crystal  symmetry  functional  average volume per atom [Å^3/atom]
PtAu4Zn5  P4/mmm, tetragonal  r2SCAN  15
Zr3Ge  P42/n  r2SCAN  21
Ti2V3Fe  R-3m, rhombohedral  r2SCAN  14
La2YCuS5  Pnma, orthorhombic  r2SCAN  22